According to HSE06 ΔSCF on r2SCAN geometries, Ca on Zr's site next to Ge on Zr's site in monoclinic ZrO2 (space group P21/c) (charge -2, atom: O with 1 Ge at 1.82 Å, 1 Zr at 2.10 Å and 1 Ca at 2.34 Å, 1.8 Å from the defect) (remark: such values missed their lab check) has an O 1s XPS chemical shift vs. the equivalent site in the defect-free crystal of -0.57 eV and an O 1s XPS chemical shift vs. the mean of all oxygen sites in the defect-free crystal of -0.82 eV.
At the HSE06 ΔSCF level, an O atom (bonded to 3 Hf at 2.09 to 2.22 Å and 1 Zn at 2.17 Å; 1.5 Å into the amorphous HfO2 from the interface) in a stack of a-HfO₂/a-InGaZnO₄ stack (remark: atoms' shifts narrowly missed their lab check; one small model of the interface) shows a ΔE_B(O 1s) referenced to the average line position inside the a-HfO₂ layer of 0.44 eV.
According to LDA on r2SCAN+rVV10 geometries, the 180° DW on (110) in o-Hf₀.₇₅Zr₀.₂₅O₂ (Pca21) (with the tetragonal pattern reversed and the polar layers in register, cations ordered with one Zr in each 12-atom cell) (remark: not checked against measurements) has a domain-wall energy of 172 mJ/m² and an energy barrier for rigid translation of the entire wall by one step, O crossing the cation plane of 48.3 mJ/m².
According to PBEsol on r2SCAN+rVV10 geometries, a wurtzite Al₀.₈₆Sc₀.₁₄N(0001) film sandwiched between V-terminated VN(111) electrodes under short-circuit conditions (single-domain film of 8 cation layers, zigzag-chain ordering of the minority cation, abrupt interfaces, rocksalt VN coherently strained to the film) (remark: the same calculation in HSE06 missed its lab check) has a Schottky barrier for electrons Φ_Bn (P away from the contact) of 0.94 eV, an E_C − E_F at the interface that the polarisation points towards of 1.78 eV, a Φ_p (P pointing away from the interface) of 2.49 eV and a hole barrier height for polarization directed toward the interface of 1.65 eV.
According to LAK on r2SCAN geometries, an In atom (bonded to 5 O at 2.07 to 2.19 Å) in amorphous In-Ga oxide (In:Ga = 1:1) (defect-free, quenched sample 7) (remark: such values missed their lab check, which had only other elements; a learned potential made the glass) has a nuclear quadrupole interaction constant C_Q(¹¹⁵In) of 126 MHz.
At the ωB97X-D3(BJ) level, the gas-phase formation of Hf(CH₃O)(NH₂)₃ and CH₃OH from Hf(CH₃O)₂(NH₂)₂ and NH₃ by protonolysis shows a ΔS‡ (298 K, 1 bar, singlet path, vs. separated reactants) of -171.4 J/(mol K) and a zero-point energy correction to the activation enthalpy from separated reactants (singlet pathway) of 0.8 kJ/mol.
At the DFT-r2SCAN level, a lithium–fluorine defect pair (Li_Ga–Fᵢ) in wurtzite GaN (space group #186) (charge state -1) (remark: such values missed their lab check) shows an initial-state shift in N 1s core-electron binding energy (ΔCEBE) from its perfect-crystal value, for a single atom 2.0 Å from the defect center of -1.69 eV, an initial-state E_B(defective) − E_B(pristine) for N 1s, averaged over 2 atoms 2.2 Å from the defect center of -1.58 eV, an initial-state shift in N 1s core-electron binding energy (ΔCEBE) from its perfect-crystal value, for a single atom 2.3 Å from the defect center of 1.73 eV, an initial-state shift in N 1s core-electron binding energy (ΔCEBE) from its perfect-crystal value, for a single atom 3.4 Å from the defect center of -0.41 eV and an initial-state shift in N 1s core-electron binding energy (ΔCEBE) from its perfect-crystal value, for a single atom 3.5 Å from the defect center of -0.20 eV.
According to DFT-PBEsol, the band of the symmetric Si-O stretch of O bonded to Mo and Si (mixed with the Si-O stretch of O bonded to Mo and Si; Mo-O stretch of O bonded to Mo and Si; one mode per cell) at the reacting site after the step O-H* + (O)2MoCl3* → (O)3MoCl2* + HCl (earlier: MoCl5 binds at O-H and loses Cl as HCl, then the grafted group loses Cl as HCl to another O-H) on amorphous SiO₂ slab bearing 4.1 OH per square nanometer of surface (cell area 1.5 nm²) (remark: one small patch, and a learned potential made the glass; the product may have lower forms) has a mean length of the bonds involved in the stretch of 1.648 Å.